Simulation summary

At the HSE06 level, Li_Ga–Hᵢ in β-Ga₂O₃ (C2/m) (charge +1, spin 1, on the Ga site with 4 O at a mean 1.84 Å, about Cs symmetry, nucleus: H with 1 O at 0.97 Å, part of the defect, 3.39 Å from the atom with the most spin) shows an A_iso(¹H) of -0.25 MHz, a T(¹H) (A∥ = A_iso + 2T) of 1.11 MHz and a net unpaired spin inside the atomic Voronoi polyhedron of 0.000 electrons.

According to HISS, Zn_Ga–V_As in cubic GaAs (total magnetic moment 0 μB for q = +2 and 1 μB for q = +1) (remark: one charge is never the lowest (negative U); other motions may carry the capture; such barriers missed their lab check, and real ones can be far lower) has an electron capture barrier from Marcus theory (initial charge state +2) of 0.13 eV.

According to r²SCAN+rVV10, a slab model of the orthorhombic Pca21 ZrO₂ (001) surface (free-standing, 6 cation layers) (polar along c, both faces bare and identified by their as-cleaved polarity) (remark: not checked against measurements; the film left that phase as it relaxed, and what it became depends on the search) has an average bond length of 4-fold coordinated O at the positive polar surface of 2.25 Å and an average Bader charge of 4-fold coordinated O on the positive polar surface of -1.38 e.

According to DD-r²SCAN, a Cu_In center in zincblende InP (total magnetic moment 2 μB for q = 0 and 1 μB for q = -1) (remark: from an extrapolated curve; such barriers missed their lab check, and real ones can be far lower) has a classical hole capture barrier at charge -1 from the configuration coordinate diagram of 0.22 eV.

According to PBE0-D3(BJ)//ωB97X-D3(BJ), the protolytic ligand exchange Ta(N(CH₃)₂)5 + HCOOH → Ta(N(CH₃)₂)4(HCOO) + HN(CH₃)₂ in the gas phase (remark: the same calculation in ωB97M-V missed its lab check on transition metals' reaction enthalpies) has an enthalpy of reaction at 298 K of -92.0 kJ mol⁻¹.

At the ωB97M-V//ωB97X-D3(BJ) level, the Al(C₂H₅)₃···CF₃ pre-reaction complex for gas-phase abstraction leading to Al(CH₃CH)(C₂H₅)₂ + CHF₃ (doublet state) (remark: not checked against measurements) shows a H_rel (298 K, separated reactants as zero) of -83.4 kJ mol⁻¹.

At the r2SCAN level, Al substituting for Co at the coincidence interface of Si-terminated CoSi2(111) with bcc Ta(110) (1 solute per 1.22 nm², 5:8 surface unit cell match, twist angle 24.7°, Ta strain 0.5% and -1.5%) (remark: not checked against measurements; an idealized interface, with no sites tried inside the Ta; the conductor would break within itself first) shows a free surface segregation energy, bulk CoSi₂ substitutional site → CoSi₂ fracture surface (negative when surface-bound) of -1.82 eV.

According to transition-state theory on PBEsol, a single adatom of Ru at a step of type A (square microfacet) on Pd(111) (remark: the same calculation in r2SCAN+rVV10 missed its lab check on barriers; the adatom is metastable, as it's lower once it enters or rearranges the surface; the prefactor is assumed, and may be tenfold off; only a scale, as the barrier is under 3 kT) has an exchange rate per path for step descent at 25 °C of 1.9e+12 s⁻¹, an exchange rate per path for step descent at 100 °C of 2e+12 s⁻¹, an exchange rate per path for step descent at 250 °C of 2.1e+12 s⁻¹ and an exchange rate per path for step descent at 400 °C of 2.2e+12 s⁻¹.

According to RPBE//r²SCAN+rVV10, the etch step *AsH + HF(g) → F (on 1 In) + *AsH-H (HF splitting its H-F bond; once the site has reacted with 1 HF) on bare InAs(110) slab (in-plane cell area of 1.57 nm²) (remark: not checked against measurements; other bonds change too) has an energy of the same dissociation from the separated reactants to its lowest product found, which may be bonded otherwise than in the equation of -0.35 eV.

At the r²SCAN+rVV10 level, a slab model of the orthorhombic Pca21 ZrO₂ (111) surface (free-standing, 6 cation layers) (polar axis c, with 1 × (OH⁻ added on the positive face and H⁺ added on the negative face), doped with 1 Al for Zr and 1 interstitial H per 46 Å² cell, dopants in the outermost cation layer at the polarization's positive face) (remark: not checked against measurements; sensitive to the arrangement of H; the k-mesh can miss a band edge) shows a surface ionization energy at the positive end of the polarization of 7.02 eV, an ionization potential (IP) of the negative polar face of 6.31 eV, an E_vac − E_CBM at the positive polar face of 2.76 eV, an electron affinity (EA) on the face with negative polarisation charge of 2.04 eV and a calculated E_gap (counting any surface states) of 4.3 eV.

According to ωB97X-D3(BJ), the transition state for the gas-phase ligand-exchange reaction VOCl₃ + SiH₂I₂ → VOCl₂I + SiH₂ClI (singlet-state reaction) has an abs(ν_imag) of 97 1/cm and a q_Hirshfeld (first reactant fragment) of -0.09 e.

According to RPBE on r²SCAN geometries, Os on Ti's site in TiAlN2 (I41/amd) (an ordered alloy) (remark: not checked against measurements) has a heat of solution of osmium (references: bulk Os and bulk Ti) of 4.83 eV.